crystal  symmetry  method  resistivity at 300 K [μΩ cm]
CsSc3Bi2Te2  R-3m  PBEsol  51.9